DFT results

Calculations on a (110) slab of HfAu₂Zn (Fm3̄m) (6.9-Å-thick slab) with LDA yield a DOS within ~0.2 eV of E_F of 0.625 states/eV per atom. Calculations on Cu3SbTe4 (I-42m) with PET-OMat-S (machine-learned potential) yield a frequency of the lowest Γ-point optical mode (negative values denote imaginary frequencies) of 45.37 cm^-1. With PBEsol, we obtain for RuRh₂Pt₆ (C2/m) a ΔH_f of 0.00 eV/atom. With optPBE-vdW, we obtain for Pu₄As₃P (Pm3̄m) a DOS within ~0.4 eV of E_F of 2.863 states/eV per atom, an electron spin polarization in an energy window around E_F of 97.81 % and a largest local spin magnetic moment μ_spin of 4.967 μ_B. Calculations on a (010) slab of Sr₂Ir₂CuSi₃ (Amm2) (10.5-Å-thick slab) with r²SCAN yield a vacuum work function of 3.60 eV. Calculations on Sr₂AgGa₃Ge₄ (P4̄m2) with HSE03 yield a DOS within ~0.4 eV of E_F of 0.271 states/eV per atom. Calculations on a neutral missing Lu atom in Rb₂LiLuCl₆ (Fm3̄m) (40-atom supercell, elemental reference states) with PBEsol yield a defect formation enthalpy ΔH_f of 11.41 eV. Calculations on a neutral Ru-on-vanadium antisite defect in VRu₄Si₃ (P4/mmm) (32-atom supercell) with optB88-vdW yield a DOS within ~0.4 eV of E_F of 0.618 states/eV per atom, an electron spin polarization in an energy window around E_F of 38.70 %, a total spin moment m_s of the cell of 2.428 μ_B and a largest local spin magnetic moment μ_spin of 1.049 μ_B. Calculations on Sn at the Pd position in B2 PdAl (3.12% Sn doping) with PBEsol yield a DOS within ~0.4 eV of E_F of 0.312 states/eV per atom. Calculations on cubic BN with LDA yield a calculated largest gap near E_F of 4.425 eV and a calculated gap between the highest occupied and lowest unoccupied levels of 4.425 eV. When BN (F-43m) is measured, the band gap is 6.36 eV (cubic, indirect). With GAM, we obtain for Cd3Zn2TeSe4 (Cm) a ΔH_mix relative to Cd₃Zn₂Se₅ (Cm) and Cd₃Zn₂Te₅ (Cm) of 12.90 meV atom⁻¹. With HSE06, we obtain for Rb₄TeSSe₄ (Cm) a ΔH_mix relative to Rb₂TeSe₂ (Cmc21) and Rb₂SSe₂ (Cmc21) of 2.124 meV atom⁻¹. Calculations on Bi at the Mo position (site 2 of 2) in ZrWMo₂S₈ (P3m1) (substituted fraction x = 1/8) with rVV10 yield a DOS within ~0.4 eV of E_F of 0.234 states/eV per atom. With PET-OMat-S (machine-learned potential), we obtain for Sc₄NS (C2/m) a Hill shear modulus of 41.38 GPa, an E_VRH of 104.8 GPa, a Poisson's ratio ν_H in the Hill approximation of 0.266, a polycrystalline longitudinal sound velocity of 6.202 km/s, a transverse elastic wave velocity in the polycrystal of 3.501 km/s and a Debye temperature from elastic constants of 438.2 K. With PBEsol, we obtain for Hg at the Ga position in CaGa₂As₂ (P6₃/mmc) (substituted fraction x = 1/28) (remark: doubtful) a substitution energy of 0.51 eV. Calculations on SnHfGe₂O₇ (C2) with SevenNet-l3i5 (machine-learned potential) yield a ΔH_f of -2.07 eV/atom. With r2SCAN+rVV10, we obtain for O substituting for N (site 2 of 3) in Ti4V2C3N3 (P3m1) (11.1% O) a DOS within ~0.4 eV of E_F of 0.405 states/eV per atom. With N12, we obtain for In substituting for Sn (site 2 of 2) in MgSn4Te5 (C2/m) (1 in 12) (remark: doubtful: it includes the strain energy of another functional's geometry) a substitution energy of 0.23 eV. Calculations on Se at the P position in BaPd₂PSb (Fmmm) (substituted fraction x = 1/6) with LDA (remark: doubtful: it includes the strain energy of another functional's geometry) yield a substitution energy of -0.38 eV. With PBEsol, we obtain for TiTaAl (P63/mmc) a c33 of 340.0 GPa, a c44 of 73.70 GPa, a Poisson's ratio ν_H in the Hill approximation of 0.257, a polycrystalline longitudinal sound velocity of 5.643 km/s, a transverse elastic wave velocity in the polycrystal of 3.226 km/s and a Debye temperature from elastic constants of 421.2 K. Calculations on NbW2Si6 (I4/mmm) with PBEsol yield a ΔH_f of -0.49 eV/atom. Calculations on a neutral missing C atom (site 4 of 4) in Zr₃Ta₃Al₂C₄ (P3m1) (36-atom supercell) with HSE06 yield a DOS within ~0.4 eV of E_F of 0.295 states/eV per atom. Calculations on SrAuP (P2₁3) with HISS yield an electron effective mass of 0.55 m₀. Calculations on a neutral missing Pt atom (site 1 of 2) in Ba₂Pt₃ (C2/c) (Ba-rich environment, 30 atoms per supercell) with PET-OMAD-S (machine-learned potential) yield a defect formation enthalpy ΔH_f of 0.49 eV.